1. 3C-SiC, vanadium-for-carbon substitution, defect charge +1, spin moment 2 μ_B, off-center V in a vacancy-interstitial-like configuration: HSE06 on-site spring constant k_min of vanadium in the most compliant direction 12.3 eV/Å², V self-force constant in the principal direction of intermediate stiffness 29.3 eV/Å², V self-force constant along the stiffest principal axis 31.4 eV/Å²